HSE06 gives the (100) face of X1-Lu2SiO5 (O-terminated, with LuO beneath, from the bulk band edges) an ionization potential (IP) of 7.22 eV.
HSE06 gives a Ni_Mg center in BaCaMgSbP (Cmc21) an acceptor ionization energy (0/-) of 0.60 eV and a (0/-) acceptor level below the conduction band of 0.70 eV.
r2SCAN predicts that the (001) face of NdNiGe3 (Cmmm) (NiGe2-terminated, with NdGe beneath) has a WF of 5.05 eV.
r2SCAN gives PrRh2P2 (P4/nmm) a nearest-neighbour Rh–P distance of 2.34 angstrom and a nearest-neighbour Pr–P distance of 3.12 angstrom.
PBE0 gives the Hf_Si–Va_O complex in α-quartz SiO2 an E_bind ((Hf_Si-Va_O)^{×} from Hf_Si^{×} + Va_O^{×}, energy released on pairing) of 0.06 eV and an E_bind ((Hf_Si-Va_O)′ from Hf_Si^{×} + Va_O′, energy released on pairing) of 0.74 eV.
HSE06 gives an Al_Ti center in Ba3TiS5 (I4/mcm) (remark: further charges may be stable) an acceptor ionization energy (0/-) of 0.03 eV and a (0/-) acceptor level below the conduction band of 2.17 eV.
r2SCAN predicts that the (100) face of Tb2MgGe2 (P4/mbm) (Mg-terminated, with Ge beneath) has a WF of 3.88 eV.
r2SCAN+rVV10 predicts that a dilute In impurity in 1T'-MoTe2 (remark: it replaces Te) has an E_sol at the solubility limit of 1.37 eV and a solute-induced volume change of 2.5 Å³ per solute atom.
r2SCAN with HSE06 band edges gives a Li_Ca center in Ca2NF (Fd-3m) (in the growth that favours it most) (remark: further charges may be stable) a defect formation energy at the valence band maximum (q = 0) of 1.38 eV and a defect formation energy at the valence band maximum (q = -1) of 2.27 eV.
r2SCAN with HSE06 band edges predicts that an O_i center in Ba2Al2O5 (Imma) (in the growth that favours it most) (remark: further charges may be stable; The perfect crystal gains by a distortion that a defect or a carrier set off in another calculation, so it is probably unstable at 0 K, and these numbers are for the undistorted form) has a defect formation energy at the valence band maximum (q = -1) of 1.96 eV and a defect formation energy at the valence band maximum (q = -2) of 3.50 eV.
HSE06 gives the (001) face of K2SrCu(NO2)6 (Fmmm) (terminated by 2 O, with SrCuN4O4 beneath, from the bulk band edges) an ionization potential (IP) of 6.56 eV.
r2SCAN gives the (100) face of AgS2O6F2 (P21/c) (O-terminated, with SO beneath, from the bulk band edges) an ionization potential (IP) of 8.56 eV.